Simulation summary

compound; symmetry; method; remark; result
In5AlP4As2; P3m1; DFT-r2SCAN; without LO-TO splitting; top zone-centre optical mode 428 1/cm
Ga4PAs2Sb; I-42m; GFN1-xTB (tight binding); -; volume 24.7 A^3/atom